La4YC10 (space group Fmmm, #69) by r2SCAN => ρ × λ (worst axis) 18.9 ×10⁻¹⁶ Ω m²
Ca4ScTe5 (space group I4/mmm, #139) by r2SCAN+rVV10 => minimum scandium–tellurium bond distance d_min 2.98 angstrom, minimum calcium–tellurium bond distance d_min 3.08 angstrom
Ti3Ru4Al (space group Pmmm) by r2SCAN => reflectance (λ = 450 nm) 59 %, reflectance (λ = 550 nm) 57 %, reflectance (λ = 633 nm) 57 %, reflectance (λ = 650 nm) 57 %
Ba3Rh2Ga9 (space group Immm, #71) by r2SCAN => interband contribution to ε2 at 0.5 eV 43, interband contribution to ε2 at 0.75 eV 38, interband contribution to ε2 at 1 eV 33, interband contribution to ε2 at 1.25 eV 30, interband contribution to ε2 at 1.5 eV 24, interband contribution to ε2 at 2 eV 18